Simulation summary

| compound | system | method | ionization potential (IP) [eV] |
|---|---|---|---|
| Sb2S3 | 2D slab, -0.8% uniaxial strain along a shortest lattice vector | PBE | 5.87 |